DFT results

crystal	case	theory	remark	result
O-precovered Ru(0001) (θ = 0.25 ML, hcp hollows, 2×2 structure)	reaction Hf(OtBu)4 → Hf(OtBu)3* + OtBu* (Hf(OtBu)4 = tetrakis(tert-butoxo)hafnium), simulation cell cross-section 1.76 nm²	rev-vdW-DF2//r²SCAN+rVV10	not checked against measurements	energy of the adsorbed products relative to the separated reactants, with surface annealing -2.31 eV
TiN(111), with a full layer of NH in the places of the next N	reaction N-H* + MoF6 → N-MoF5* + HF, 0.93 nm² cell	rev-vdW-DF2//r²SCAN+rVV10	not checked against measurements	final-state energy with products adsorbed, relative to reactants at infinite separation -1.52 eV; reaction energy from the separated reactants to the separated products -0.99 eV; energy required to desorb the gaseous product 0.52 eV